Computed values

* Bi₂Zn₂Sr (P3̄m1, trigonal): DFT-LDA E_f -0.32 eV/atom
* TiTa₃C₄ (Pmmm, orthorhombic): PET-MAD-S 1.6 (machine-learned potential) E_f -0.85 eV/atom
* CuPtMg₄ (I422, tetragonal): PET-OMat-S (machine-learned potential) E_f -0.41 eV/atom
* IrSi2 (P-62m): SG4 E_f -0.42 eV/atom
* Ga₅RuHf (P4/mmm, tetragonal): WC E_f -0.40 eV/atom
* SnHgAg₂Se₄ (I4̄2m, tetragonal): optB86b-vdW E_f -0.17 eV/atom
* AlPtSi (F4̄3m, cubic): RPA@r2SCAN E_f -0.72 eV/atom
* Zn₂Mg₃S₃Se₂ (Cm, monoclinic): BLYP E_f -1.25 eV/atom